DFT results

a calculation of effective masses (r2SCAN on HSE06's structure, without spin-orbit coupling) predicts that SnP2O7 (P63/m) has a holes' distance to the next band at their edge of 0.04 eV.
a calculation of effective masses (r2SCAN on HSE06's structure, without spin-orbit coupling) predicts that gallium selenate (R-3, No. 148) has a holes' distance to the next band at their edge of 0.04 eV.
a calculation of effective masses (r2SCAN on HSE06's structure, without spin-orbit coupling) predicts that Ga2Ge2O7 (C2/m, No. 12) has a holes' distance to the next band at their edge of 0.18 eV.
r2SCAN+rVV10 predicts that ZrNb2WO4(AsO4)4 (P4, No. 75) has a holes' distance to the next band at their edge of 0.50 eV, a holes' least distance to the next band, among the states near their edge of 0.40 eV and a distance from the holes' edge to the other spin's of 0.00 eV.